LDA predicts that CsAuMnTe2 in Cmme (spins up-up-down) has a largest on-site spin moment of 4.290 Bohr magnetons and a relative total energy (ferromagnetic start = 0) of -236.7 meV per Mn atom. r²SCAN gives Ti$_{4}$Ru$_{2}$Fe$_{4}$Ir$_{2}$Zn$_{3}$Ga in Fmm2 (at 4 gigapascals) a unit-cell edge length a of 8.425 Å, a b-axis length of 8.417 Å, a unit-cell parameter c of 11.95 Å, a crystallographic density D$_{x}$ of 9.932 g/cc, a mean NN distance of 2.548 Å and a shortest bond length from Fe to its first coordination sphere of 2.509 Å. r²SCAN predicts that TiNiPb in F-43m (at the lattice parameters of TiPtPb) has a largest on-site spin moment of 0.000 Bohr magnetons, a VRH Poisson's ratio of 0.225, a polycrystalline longitudinal elastic wave velocity v$_{l}$ of 3.663 km/s, an aggregate shear-wave velocity V$_{S}$ of 2.182 km/s and a Debye temperature from elastic constants of 261.4 K. Experimentally, unstrained Ti2GaC (MAX phase, P63/mmc) has a = 3.07, c = 13.52 Å. r²SCAN gives Ti$_{2}$GaC MAX phase in P6$_{3}$/mmc (uniaxial strain ε = +1.2% along [0001]) a unit-cell edge length a of 3.065 Å, a unit-cell parameter c of 13.52 Å, a crystallographic density D$_{x}$ of 5.357 g/cc, a mean NN distance of 2.295 Å, a shortest bond length from Ga to its first coordination sphere of 2.847 Å and a distance from gallium to the furthest atom in its first coordination sphere of 3.065 Å. r²SCAN gives a two-dimensional (2D) nanosheet of Bi$_{2}$O$_{2}$ClBr (biaxial strain ε$_{∥}$ = -1%) a calculated E$_{g}$ of 3.0 eV. LDA gives TiV$_{2}$NbO$_{8}$ in P2/m (at 5 gigapascals) a net magnetic moment μ of 0.2 μ_B/atom. r2SCAN+rVV10 predicts that Fe6CSi2 in P-62m (spins ferromagnetic) has a D(E) averaged from about 0.2 eV below to about 0.2 eV above E$_{F}$ of 0.372 states/eV per atom, a spin polarisation of the electronic states near the Fermi level of -61.51 % and a largest on-site spin moment of 2.399 Bohr magnetons. TM predicts that TiNbSn$_{2}$As$_{2}$ in P4mm (remark: doubtful: the cell isn't fully relaxed) has a D(E) averaged from about 0.2 eV below to about 0.2 eV above E$_{F}$ of 0.330 states/eV per atom.